We ran GGA-PBE on Pt3ZnO4 (Pm-3n, #223) and found that its ΔH_f is -0.41 eV atom⁻¹.

When ZrNb5CN5 (P4mm) is calculated with MACE-MPA-0 (machine-learned potential), the ΔH_f is -1.02 eV atom⁻¹.